DFT results

r²SCAN predicts that Cs2H6TeO6Cl2 (P21/c) has an electron mass (at 2° from c) of 0.85 m_e, an electron mass (along b) of 0.95 m_e and an electron mass (at 2° from the normal to the bc plane) of 0.98 m_e.